According to r2SCAN, Sr2InF7 [P21/c] (at 300 K) has a frequency below which phonons contribute 50% of κL in 100 nm grains of 52 cm-1 and a frequency below which phonons contribute 90% of κL in 100 nm grains of 173 cm-1.

According to r2SCAN+rVV10, K2CuCl3 [Pnma, orthorhombic] has a single-axis rms displacement u_rms (K, 298 K) of 0.144 Å, a single-axis rms displacement u_rms (Cu, 298 K) of 0.160 Å and a single-axis rms displacement u_rms (Cl, 298 K) of 0.138 Å.

According to r2SCAN, CaNbO4 [P-1, triclinic] has a mean phonon frequency ⟨ω⟩ for Ca atoms of 213 cm-1, a mean phonon frequency ⟨ω⟩ for Nb atoms of 264 cm-1 and a mean phonon frequency ⟨ω⟩ for O atoms of 439 cm-1.

According to r2SCAN, BaZnAsF [P4/nmm, tetragonal] (calculated at 300 K) has a force from third-order IFCs as % of that from second-order IFCs at classical thermal displacements of 23, a four-phonon share of heat-carrying phonon scattering in per cent of 7 and a coherence contribution to lattice thermal conductivity in percent of 3.

According to r2SCAN+U, SrMnO(BO3) [Pnma, orthorhombic] (calculated at 300 K) has a force from third-order IFCs as % of that from second-order IFCs at classical thermal displacements of 14, a four-phonon share of heat-carrying phonon scattering in per cent of 11 and a coherence contribution to lattice thermal conductivity in percent of 12.

At the r2SCAN level, ZnBeSe2 [Pmn21] shows an ωLO,max of 538 cm-1.

According to HSE06 with spin–orbit coupling, electrons in Sr7Hf(BO3)6 [R-3, rhombohedral] has a thermoelectric power (TEP) at 900 K with doping of 1e+18 per cubic centimetre of -575 μV K⁻¹, a thermoelectric power (TEP) at 900 K with doping of 1e+19 per cubic centimetre of -378 μV K⁻¹, a thermoelectric power (TEP) at 900 K with doping of 1e+20 per cubic centimetre of -190 μV K⁻¹ and a thermoelectric power (TEP) at 900 K with doping of 1e+21 per cubic centimetre of -51 μV K⁻¹.

According to r2SCAN+rVV10, BaSrMnSe3 [Pnma, orthorhombic] (calculated at 600 K) has a lattice thermal conductivity along the a axis within a single 100 nm grain of 0.55 W m-1 K-1, a lattice thermal conductivity along the b axis within a single 100 nm grain of 1.0 W m-1 K-1 and a κL ∥ c (within one 100 nm grain) of 0.59 W m-1 K-1.

According to r2SCAN, PtGeSe [Pca21, orthorhombic] (remark: signs depend on the cell's orientation) has a piezoelectric strain tensor component d15 of -3.4 pC/N, a piezoelectric strain tensor component d24 of 0.1 pC/N, a piezoelectric strain tensor component d31 of -1.4 pC/N, a piezoelectric strain tensor component d32 of 1.6 pC/N and a piezoelectric strain tensor component d33 of 0.1 pC/N.

At the r2SCAN+rVV10 and r2SCAN level, Ca4Sb2S [I-42d, tetragonal] shows a C11 of 85.7 GPa, a C12 of 31.0 GPa, a C13 of 18.7 GPa, a C33 of 69.5 GPa, a C44 of 13.5 GPa and a C66 of 23.2 GPa.

According to r2SCAN, SmAuSb2 [P4/nmm] has a plasma frequency ωp of 4.9 eV, a root mean square electron velocity on the Fermi surface of 0.79 ×10⁶ m/s, a DOS at EF summed over both spin channels of 0.37 per eV per atom, an electron–phonon mass-enhancement parameter λ of 0.50, a transport electron-phonon coupling constant of 0.60 and an energy below which phonons contribute 50% of the transport coupling constant λtr of 12 meV.

According to r2SCAN with spin–orbit coupling, half-Heusler ScNiBi (remark: The undoped crystal's own electrons and holes change the coefficient by 10 μV/K or more up to 10¹⁸ per cm³ at 300 K, up to 10²⁰ at 600 K and up to 10²⁰ at 900 K, and the second set's often at heavier doping and lower temperature too. Those values, of which some even have their sign reversed, hang on the gap, and on giving electrons and holes the same relaxation time. HSE06 gives these bands a gap of 0.18 eV) has a thermopower of the undoped material at 300 K assuming DOS-proportional scattering of 308 μV K⁻¹, a thermopower of the undoped material at 600 K assuming DOS-proportional scattering of 168 μV K⁻¹ and a thermopower of the undoped material at 900 K assuming DOS-proportional scattering of 119 μV K⁻¹.

At the r2SCAN+rVV10 level, H5As3O10 [P-1, triclinic] shows a H–O nearest-neighbor distance of 0.98 Å and an As–O nearest-neighbor distance of 1.68 Å.

According to r2SCAN+rVV10, VOF3 [Pc, monoclinic] has a vibrational free energy at 50 K of 69 meV atom⁻¹, a vibrational free energy at 100 K of 66 meV atom⁻¹, a vibrational free energy at 200 K of 55 meV atom⁻¹, a vibrational free energy at 298 K of 37 meV atom⁻¹, a vibrational free energy at 600 K of -56 meV atom⁻¹ and a vibrational free energy at 1000 K of -233 meV atom⁻¹.

According to r2SCAN with spin–orbit coupling, holes in Cu2HgSnSe2S2 [C2, monoclinic] (remark: The undoped crystal's own electrons and holes change the coefficient by 10 μV/K or more up to 10¹⁹ per cm³ at 300 K, up to 10²⁰ at 600 K and up to 10²⁰ at 900 K, and the second set's often at heavier doping and lower temperature too. Those values, of which some even have their sign reversed, hang on the gap, and on giving electrons and holes the same relaxation time. r2SCAN can close a real gap. HSE06 gives these bands a gap of 0.49 eV) has a peak τ-scaled power factor σS²/τ at 300 K of 14 ×10¹⁰ W/(m K² s), a peak τ-scaled power factor σS²/τ at 600 K of 39 ×10¹⁰ W/(m K² s) and a peak τ-scaled power factor σS²/τ at 900 K of 61 ×10¹⁰ W/(m K² s).

According to r2SCAN, FeGa3 [P42/mnm, tetragonal] (calculated at 600 K) has a force from third-order IFCs as % of that from second-order IFCs at classical thermal displacements of 20, a four-phonon share of heat-carrying phonon scattering in per cent of 10 and a coherence contribution to lattice thermal conductivity in percent of 11.

At the r2SCAN with spin–orbit coupling level, CuTaF6 [R-3, rhombohedral] (remark: The undoped crystal's own electrons and holes change the coefficient by 10 μV/K or more up to 10¹⁹ per cm³ at 900 K, and the second set's often at heavier doping and lower temperature too. Those values hang on the gap, and on giving electrons and holes the same relaxation time. r2SCAN usually makes a gap too narrow. HSE06 gives these bands a gap of 2.69 eV; The holes are so heavy that they may hop rather than move in bands, which the calculation assumes) shows an intrinsic σ/τ at 600 K of 0.00017 ×10¹⁸ per Ω m s and an intrinsic σ/τ at 900 K of 0.011 ×10¹⁸ per Ω m s.

According to HSE06 with spin–orbit coupling, gray As has an intrinsic σ/τ at 300 K of 120 ×10¹⁸ per Ω m s, an intrinsic σ/τ at 600 K of 120 ×10¹⁸ per Ω m s and an intrinsic σ/τ at 900 K of 130 ×10¹⁸ per Ω m s.

According to r2SCAN with spin–orbit coupling, holes in C4H12N12Na2O6 [C2/m, monoclinic] (remark: The holes are so heavy that they may hop rather than move in bands, which the calculation assumes) has a thermoelectric power (TEP) at 600 K with doping of 1e+18 per cubic centimetre of 730 μV K⁻¹, a thermoelectric power (TEP) at 600 K with doping of 1e+19 per cubic centimetre of 531 μV K⁻¹, a thermoelectric power (TEP) at 600 K with doping of 1e+20 per cubic centimetre of 332 μV K⁻¹ and a thermoelectric power (TEP) at 600 K with doping of 1e+21 per cubic centimetre of 121 μV K⁻¹.

According to r2SCAN and HSE06, BaCrSeO6 [C2, monoclinic] has an ωLO,max of 761 cm-1.

According to r2SCAN, Ho3CuSiS7 [P63, hexagonal] (calculated at 300 K) has a phonon thermal conductivity (κph) of 2.0 W m-1 K-1, a κL (isotopically pure) of 2.0 W m-1 K-1, a lattice contribution to the thermal conductivity with 100 nm grains of 1.4 W m-1 K-1, a lattice thermal diffusivity of 1.1 mm²/s, a CV per unit volume of 1.87 MJ/(m³ K) and a heat-capacity-weighted relative anharmonic linewidth (% of phonon frequency) of 1.9.

According to r2SCAN, BaAgB3S6 [Cc, monoclinic] has a mean energy of the longitudinal polar phonons of 23 meV.

At the r2SCAN level, Sc3Ti5N8 [R-3m, rhombohedral] shows a root mean square atomic displacement (Sc, ∥ c, 298 K) of 0.054 Å, a u_rms of Sc perpendicular to c at 298 K of 0.052 Å, a root mean square atomic displacement (Ti, ∥ c, 298 K) of 0.058 Å, a u_rms of Ti perpendicular to c at 298 K of 0.060 Å, a root mean square atomic displacement (N, ∥ c, 298 K) of 0.058 Å and a u_rms of N perpendicular to c at 298 K of 0.059 Å.

At the r2SCAN level, CaCu3Ga2Sb2O12 [Pn-3, cubic] (calculated at 300 K) shows a phonon thermal conductivity (κph) of 8.7 W m-1 K-1, a κL (isotopically pure) of 8.8 W m-1 K-1, a lattice contribution to the thermal conductivity with 100 nm grains of 5.5 W m-1 K-1, a lattice thermal diffusivity of 2.9 mm²/s, a CV per unit volume of 3.04 MJ/(m³ K) and a heat-capacity-weighted relative anharmonic linewidth (% of phonon frequency) of 1.5.